DFT results

crystal  space group  case  functional  remark  result
Co2PdNi2(101)  I4/mmm, No. 139  10.0 Å thick layer  PBEsol+DMFT  -  largest lasting magnetic moment of any d shell in the paramagnetic regime 1.753 Bohr magnetons; largest instantaneous d-shell magnetic moment 1.929 Bohr magnetons
ordered BaGa1.5Al0.5  Fmmm, No. 69  neutral Ba self-interstitial (Ba_i), 24-atom simulation cell  hybrid DFT (HSE06)  -  density of states within about 0.4 eV of the Fermi energy 0.404 states/eV per atom
ordered Mg0.2Cd0.8Se(010)  Cm, No. 8  6.4 Å thick layer  r2SCAN+D4  -  ionization energy 5.96 eV
ScO (scandium(II) oxide)  R-3m, No. 166  (11-20)-oriented surface, 8.2 Å thick layer  WC  -  work function 2.01 eV
AuBi(10-10)  P6_3/mmc, No. 194  4.0 Å thick layer  DFT (PBEsol)  -  calculated bandgap 0.00 eV
HfSn2S2Te2Se2  Cm, No. 8  -  rev-vdW-DF2  -  calculated bandgap 0.00 eV
TaIrRh(10-10)  P6_3/mmc, No. 194  7.6 Å thick layer  PET-OMAD-S (machine-learned potential)  -  surface energy per unit area 2.65 J m⁻²
Ag4Cu2Al7In  Cm, No. 8  intermediate pair  SOGGA11  doubtful: it includes the strain energy of another functional's geometry  defect–defect interaction energy (negative if attractive) 0.030 eV
Cu2CdGeSeTe3  Cm, No. 8  -  PET-OMat-S (machine-learned potential)  -  compression modulus 48 GPa
PbTl2OsO6  R-3, No. 148  Tl-site Zr (ZrTl), site fraction 1/6  DFT (PBEsol)  doubtful: the moment doesn't fit the electron count, so bands are partly filled on this k-mesh  net spin magnetisation per cell 0.689 Bohr magnetons; maximum spin magnetic moment on a single atom 0.363 Bohr magnetons
V4CuAgGa2  Pm, No. 6  -  MACE-MPA-0 (machine-learned potential)  -  Voigt–Reuss–Hill shear modulus 38.15 GPa; aggregate Young's modulus Y (VRH) 103.6 GPa; maximum zone-centre phonon frequency ω_max of the modelled cell 216.2 cm-1; ΔE_mix vs. P21/m V2CuGa and P21/m V2AgGa 11.90 meV atom⁻¹; Poisson's ratio (Voigt–Reuss–Hill average) 0.358; longitudinal sound speed in the polycrystalline material 4.769 km/s
Na3LiMn2Br4Cl4  Pm, No. 6  -  DFT (PBEsol)  -  compression modulus 18 GPa
Ba3InSe4Cl  I4/mcm, No. 140  neutral Ba vacancy defect (VBa) (9-fold site), 36-atom simulation cell  PBEsol+D3  doubtful: the moment doesn't fit the electron count, so bands are partly filled on this k-mesh  net spin magnetisation per cell 0.824 Bohr magnetons; maximum spin magnetic moment on a single atom 0.087 Bohr magnetons
Ta2Mo2Se7Te  Pm, No. 6  neutral Mo vacancy defect (VMo) (next to 5 Se and 1 Te), 24-atom simulation cell  HSE12s  -  density of states within about 0.4 eV of the Fermi energy 0.321 states/eV per atom
ScB4(100)  P4/mbm, No. 127  3.5 Å thick layer  DFT (r2SCAN)  -  surface energy per unit area 2.03 J m⁻²
MgZnSe2  Pmn21  (100) surface, 10.2 Å film  SevenNet-0 (machine-learned potential)  -  surface energy per unit area 0.42 J m⁻²